Computed values

Q: What does r2SCAN give for an O atom (bonded to 2 In and 1 Ga; to 3 In and 1 Ga without the defect; 3.29 Å from the defect) at an O vacancy holding one H (charge +1; as H on metal; the missing O was bonded to 2 In, 1 Ga and 1 Zn; nearest metals Zn at 2.1 Å, Ga at 2.2 Å, In at 2.6 Å, In at 2.7 Å and Ga at 3.3 Å) in amorphous InGaZnO4 of low density (4.75 g/cm³) (remark: such values missed their lab check; a learned potential made the glass)?
A: The ¹⁷O quadrupole coupling constant (C_Q) is 2.35 MHz and the ηQ is 0.69.